First-principles data

* tetragonal HfRh2Al5 (I4/mmm), neutral Hf antisite on the Al site (13-fold site), cell size N_atoms = 40: OFR2 DOS within ~0.4 eV of EF 0.387 states/eV per atom
* hexagonal V4GeSiN2(11-20) surface (P-6m2), 7.3 Å thin film: LDA electron work function 4.45 eV
* orthorhombic Ba2Pt4Ga3Sb (C222), neutral Ga antisite on the Ba site, 30-atom supercell, referenced to the pure elements: HSE06 (remark: doubtful: it includes the strain energy of another functional's geometry) E_form 3.18 eV
* orthorhombic RbAgH2Br4(100) surface (I222), 9.2 Å thin film: TPSS IP 5.40 eV
* monoclinic LaAl3O6(001) surface (C2/c), 8.2 Å thin film: r2SCAN EA 2.37 eV
* tetragonal MoCoNi2Si5 (I-4m2), Re incorporated on the Mo sublattice, 1 of 5 replaced: MS-B86bl DOS within ~0.4 eV of EF 0.429 states/eV per atom
* triclinic Cd4Hg2MgZnTe8 (P1): PBEsol effective mass of electrons 0.04 mₑ
* monoclinic ZrTiSeTe3 (Pm): PBEsol+DMFT maximum long-time d-shell magnetic moment in the paramagnetic phase 0.126 μB, maximum equal-time d-shell moment 1.508 μB